DFT results

We ran r2SCAN meta-GGA on hexagonal niobium arsenide (P6<sub>3</sub>/mmc, #194) and found that its density of states within about 0.2 eV of the Fermi energy is 0.408 states/eV per atom, its average Fermi velocity is 3.166 10⁵ m/s and its ΔE (vs. I41md phase) is 73.64 meV per atom.

When Cs2InAlCl6 (Fm-3m) is calculated with PET-OMAD-S (machine-learned potential), the K<sub>0</sub> is 25 GPa.

We ran DFT (PBEsol) on rhombohedral ordered K<sub>0.5</sub>Li<sub>0.5</sub>Ta<sub>0.5</sub>Nb<sub>0.5</sub>O<sub>3</sub> (R3, #146) and found that its effective mass of electrons is 1.23 mₑ.

We ran PW91 on GeBiSbTe4 (I-4m2) and found that its softest optical mode frequency at q = 0 (negative if unstable) is -101.4 cm^-1.

We ran DFT (PBE) on ReMoO5 (Cc) (-1% biaxial strain in the (100) plane) and found that its maximum distance from Re to its first-shell neighbors is 2.082 angstrom and its relative change in the (100) interplanar spacing is 0.550 %.

We ran MACE-MPA-0 (machine-learned potential) on rhombohedral ordered GeS<sub>0.5</sub>Te<sub>0.5</sub> (R3m, #160) (+1% isotropic strain within the (10-10) plane) and found that its cell volume per atom is 25.0 A^3/atom.

We ran DFT (PBE) on cubic In<sub>4</sub>P<sub>3</sub>N (P-43m, #215) and found that its calculated band gap is 0.00 eV.

We ran PW91 on tetragonal MnFePd<sub>6</sub> (P4/mmm, #123) and found that its density of states within about 0.2 eV of the Fermi energy is 0.745 states/eV per atom, its spin polarization around the Fermi energy is -15.25 % and its largest single-site spin moment (m<sub>max</sub>) is 3.867 μ_B.

We ran DFT (PBEsol) on BaSrHgAs2 (P3m1) (+1.5% uniaxial strain along [1-100]) (remark: doubtful) and found that its density of states within about 0.2 eV of the Fermi energy is 0.110 states/eV per atom.

When monoclinic CuZn<sub>3</sub>O<sub>4</sub> (C2/m, #12) is calculated with DFT-LDA, the total magnetic moment per atom is 0.11 Bohr magnetons per atom.

When Hf2ZrTi2N5 (Imm2) is calculated with DFT (PBEsol), the density of states within about 0.2 eV of the Fermi energy is 0.384 states/eV per atom.

We ran GLLB-SC on rhombohedral ordered Mg<sub>0.5</sub>Zn<sub>0.5</sub>HfO<sub>3</sub> (R3, #146) (-0.8% isotropic strain within the (0001) plane) (remark: doubtful) and found that its orientationally averaged effective hole mass (harmonic average) is 2.614 mₑ.